Calculated properties

At the r2SCAN+rVV10 level, Ag3 La1 Sn2 [C2/m] shows a shear modulus of 29 GPa and a Young's modulus of 76 GPa.
According to r²SCAN, C3 Cr2 Ti2 [R-3m] has a shear modulus of 85 GPa and a Young's modulus of 217 GPa.
At the r²SCAN level, Fe4Co8GaSi3 [R-3m] shows a shear modulus of 119 GPa and a Young's modulus of 305 GPa.
According to r²SCAN, YTi2Ga4 [I4/mmm] has a shear modulus of 62 GPa and a Young's modulus of 155 GPa.
At the r²SCAN level, Ta3AlC2 [P63/mmc] shows a shear modulus of 171 GPa and a Young's modulus of 413 GPa.
According to r²SCAN, YTa7O19 [P-6c2] has a shear modulus of 57 GPa and a Young's modulus of 156 GPa.
Experiment gives CaP2O6 (amorphous) a Young's modulus of 55.3 GPa (293 K). According to r²SCAN, β-CaP2O6 has a shear modulus of 34 GPa and a Young's modulus of 85 GPa.
At the r²SCAN level, VMn3P4 [Pm] shows a shear modulus of 95 GPa and a Young's modulus of 171 GPa.
According to GGA-PBEsol, Ru1 Sc2 [Fd-3m] has a shear modulus of 45 GPa and a Young's modulus of 119 GPa.
According to r2SCAN+U, Mo2 O13 V4 [P1] has a shear modulus of 49 GPa and a Young's modulus of 119 GPa.
At the r²SCAN level, W5FeB18 [P3m1] shows a shear modulus of 214 GPa and a Young's modulus of 506 GPa.
According to r²SCAN, Li5 O4 Sc1 [P2/m] has a shear modulus of 76 GPa and a Young's modulus of 185 GPa.
Experiment gives C1 O2 (solid, Pa-3) a Young's modulus of 13.12 GPa (80 K). At the r2SCAN+rVV10 level, C1 O2 [Cmce] shows a shear modulus of 6 GPa and a Young's modulus of 15 GPa.
According to r²SCAN, YHf2N3 [P63mc] has a shear modulus of 167 GPa and a Young's modulus of 405 GPa.
According to r2SCAN+rVV10, F5 K1 Te1 [Pbcm] has a shear modulus of 11 GPa and a Young's modulus of 28 GPa.
According to r2SCAN+U, Ga1 O8 V3 [Cm] has a shear modulus of 62 GPa and a Young's modulus of 164 GPa.
At the r²SCAN level, Mg2 Te3 Zn1 [Cc] shows a shear modulus of 16 GPa and a Young's modulus of 43 GPa.
According to r²SCAN, MnP-type IrSi has a shear modulus of 95 GPa and a Young's modulus of 251 GPa.
At the r2SCAN+D4 level, Bi2Se [P-3m1] shows a shear modulus of 18 GPa and a Young's modulus of 46 GPa.
At the r²SCAN level, As32 Be16 Re1 Sn15 [P-4] shows a shear modulus of 46 GPa and a Young's modulus of 112 GPa.
At the r2SCAN+rVV10 level, Hf2TiC2 [Fddd] shows a shear modulus of 123 GPa and a Young's modulus of 300 GPa.
According to r²SCAN, Ga5 Ir3 [P-4n2] has a shear modulus of 79 GPa and a Young's modulus of 206 GPa.
According to r²SCAN, Zr2Co [I4/mcm] has a shear modulus of 29 GPa and a Young's modulus of 81 GPa.
According to r²SCAN, La4 Pt3 [R-3c] has a shear modulus of 16 GPa and a Young's modulus of 44 GPa.